Computed values

monoclinic ZrO2 (P21/c), C in an interstitial position, total magnetic moment 0 μB for q = 0 and 1 μB for q = -1, metastable configuration at q = 0 / r²SCAN + one-dimensional multiphonon theory with HSE06 coupling (remark: one charge is never the lowest (negative U); such values missed their lab check badly, and real capture can be far faster) / direct multiphonon-emission cross section for conduction-band electron capture at room temperature, q = 0 1.3e-14 cm²
diamond cubic Si (Fd-3m), Ir on Si's site, net spin 0 μB at charge +1 and 1 μB at charge 0 / HSE06 + one-dimensional multiphonon theory (remark: other routes probably dominate; such values missed their lab check badly, and real capture can be far faster) / direct nonradiative multiphonon hole capture cross section at room temperature, initial charge state 0 1.3e-20 cm² / direct nonradiative multiphonon hole capture cross section at T = 150 K, initial charge state 0 2.9e-23 cm² / direct nonradiative multiphonon hole capture cross section at T = 450 K, initial charge state 0 4.3e-19 cm² / direct multiphonon hole capture coefficient at room temperature for the defect in charge state 0 2e-13 cm³/s / Ea of the hole-capture cross-section σp(T) around 300 K (initial charge state q = 0) 0.23 eV
tungstenite (WS2) (P63/mmc), H in an interstitial position, total magnetic moment 0 μB for q = +1 and 1 μB for q = 0, metastable configuration at q = +1 / HSE06 + one-dimensional multiphonon theory (remark: one vibration describes it poorly; from an extrapolated curve; near or past the s-wave limit, so it only shows fast capture; such values missed their lab check badly, and real capture can be far faster) / direct multiphonon-emission cross section for conduction-band electron capture at room temperature, q = +1 1.1e-13 cm² / direct multiphonon-emission cross section for conduction-band electron capture at 150 K, q = +1 2.1e-13 cm² / direct multiphonon-emission cross section for conduction-band electron capture at 450 K, q = +1 7.6e-14 cm² / Cn (300 K, direct multiphonon capture, defect charge q = +1 before capture) 1.8e-06 cm³/s / apparent activation energy for thermally activated electron capture, from σn(T) near 300 K, capture at charge +1 -0.02 eV
GaN, defect pair of a Mg atom occupying a Ga lattice site and a Li atom occupying a Ga lattice site, total magnetic moment 1 μB for q = 0 and 2 μB for q = -1, metastable configuration at q = -1 / r²SCAN + one-dimensional multiphonon theory with HSE06 coupling (remark: the spin is unsure; such values missed their lab check badly, and real capture can be far faster) / direct multiphonon-emission cross section for conduction-band electron capture at room temperature, q = 0 4.7e-16 cm²
α-quartz SiO2, defect pair of a Mg atom occupying a Si lattice site and a F atom occupying an O lattice site, overall spin moment 0 μB when the defect charge is +1, 1 μB when it is 0 / HISS + one-dimensional multiphonon theory with HSE06 coupling (remark: it has rearranged away from the named sites; a lower electronic state was found; one vibration describes it poorly; from an extrapolated curve; other routes probably dominate; such values missed their lab check badly, and real capture can be far faster) / direct multiphonon-emission cross section for conduction-band electron capture at room temperature, q = +1 1.1e-14 cm²
m-HfO2, defect pair of an O vacancy and a Lu atom occupying a Hf lattice site, O site type: 3 × Hf at mean 2.08 Å, spin polarization 0 μB at q = +1 and 1 μB at q = 0, metastable minimum used for q = 0 / HSE06 + one-dimensional multiphonon theory (remark: from an extrapolated curve; near or past the s-wave limit, so it only shows fast capture; such values missed their lab check badly, and real capture can be far faster) / direct multiphonon-emission cross section for conduction-band electron capture at room temperature, q = +1 2.1e-14 cm² / direct multiphonon-emission cross section for conduction-band electron capture at 150 K, q = +1 2.9e-14 cm² / direct multiphonon-emission cross section for conduction-band electron capture at 450 K, q = +1 1.7e-14 cm² / Cn (300 K, direct multiphonon capture, defect charge q = +1 before capture) 1.9e-07 cm³/s / apparent activation energy for thermally activated electron capture, from σn(T) near 300 K, capture at charge +1 -0.01 eV
cubic diamond (C), defect pair of a substitutional O atom and a substitutional Be atom, overall spin moment 1 μB when the defect charge is +1, 0 μB when it is 0 / DD-r²SCAN + one-dimensional multiphonon theory with HSE06 coupling (remark: from an extrapolated curve; such values missed their lab check badly, and real capture can be far faster) / direct nonradiative multiphonon hole capture cross section at room temperature, initial charge state 0 2e-14 cm²
sinoite (Si2N2O), Sb atom occupying a Si lattice site, overall spin moment 0 μB when the defect charge is -1, 1 μB when it is -2 / r²SCAN + one-dimensional multiphonon theory with HSE06 coupling (remark: one charge is never the lowest (negative U); the same atoms are lower as another defect; depends on where the coupling is taken; such values missed their lab check badly, and real capture can be far faster) / direct multiphonon-emission cross section for conduction-band electron capture at room temperature, q = -1 2.2e-22 cm²